When Hf4PtCo in P4/mmm is calculated with DFT-PBEsol, the elastic stiffness c13 is 126.9 GPa, the elastic stiffness c33 is 180.8 GPa, the elastic stiffness c44 is 69.96 GPa, the largest single-site spin moment (m$_{max}$) is 0.629 Bohr magnetons, the ν$_H$ is 0.330 and the speed of sound (longitudinal, polycrystalline) is 3.944 km s⁻¹. We ran SevenNet-l3i5+D3(BJ) (machine-learned potential) on cubic He in Pm$\bar{3}$n and found that its cell volume per atom is 29 Å³ per atom. We ran DFT-PBEsol on beta-WB in Cmcm (+1% uniaxial strain along [001]) and found that its lowest Γ-point phonon frequency excluding acoustic modes (imaginary reported as negative) is 158.6 cm^-1. We ran optB88-vdW on SrBi2ZrO6 in R-3 and found that its calculated E$_g$ is 2.4 eV. When orthorhombic AlKSeTe in I2$_1$2$_1$2$_1$ (uniaxially strained by +3.6% along [010], zero transverse strain) is calculated with DD-r2SCANH, the calculated E$_g$ is 4.0 eV. When Cd5S2Se3 in R3m is calculated with rev-vdW-DF2, the heat of formation is -0.6 eV/atom. We ran DFT-HSE06 on zincblende Si$_{0.5}$Ge$_{0.5}$ (+1.2% uniaxial strain parallel to [001]) and found that its cell volume per atom is 22 Å³ per atom. We ran SevenNet-l3i5 (machine-learned potential) on orthorhombic ordered Hf$_2$Te$_{0.25}$Se$_{0.25}$S$_{0.5}$ in Imm2 and found that its G$_{VRH}$ is 51.57 GPa, its VRH Young's modulus is 133.7 GPa, its ω$_{max}$(Γ) of the simulation cell is 324.8 cm^-1, its ΔH$_{mix}$ relative to Hf$_4$SeS (P$\bar{6}$m2) and Hf$_4$TeS (P$\bar{6}$m2) is 14.76 meV atom⁻¹, its ν$_H$ is 0.296 and its speed of sound (longitudinal, polycrystalline) is 3.991 km s⁻¹. We ran HSE06+BSE on trigonal K$_3$HCl$_2$ in P$\bar{3}$m1 (uniaxially strained by +1.5% along [11$\bar{2}$0], zero transverse strain) and found that its E$_b$^exc of the direct-exciton ground state is 1.641 eV, its lowest bright exciton energy is 3.577 eV and its refractive index at λ = 589 nm from the Bethe–Salpeter equation is 1.792. We ran DFT-HSE06 on monoclinic PbSn$_3$Ca$_2$Te$_6$ in C2 and found that its mean nearest-neighbour (NN) distance of lead for a coordination number of 6 is 3.243 Å and its mean nearest-neighbour (NN) distance of tin for a coordination number of 6 is 3.195 Å. When monoclinic Sr$_4$O$_3$F$_2$ in C2/m is calculated with DFT-HSE06, the calculated E$_g$ is 4.8 eV. When trigonal ZnLiCsF$_6$ in P312 (applied [11$\bar{2}$0]–[1$\bar{1}$00] shear of +1.5%) is calculated with DFT-r2SCAN, the lowest Γ-point phonon frequency excluding acoustic modes (imaginary reported as negative) is 56.86 cm^-1. When cubic Mg$_4$Te$_3$O in P$\bar{4}$3m is calculated with DFT-HSE06, the calculated E$_g$ is 0.9 eV. We ran DFT (LDA) on Ba4Te3O in Pm-3m and found that its hole conductivity effective mass (directional harmonic mean) is 1.144 m_e. When rhombohedral Ti$_2$CAs in R3m is calculated with DFT-PBEsol (remark: without LO-TO splitting), the maximum zone-center phonon frequency (no LO-TO splitting) is 614 cm^-1. We ran HISS on tetragonal Rh$_2$AuTi$_3$ in P4/mmm and found that its electronic DOS in a window of about ±0.2 eV centered on the Fermi energy is 0.324 states/eV per atom, its spin polarization ratio near the Fermi energy is 17.78 % and its largest single-site spin moment (m$_{max}$) is 1.140 Bohr magnetons.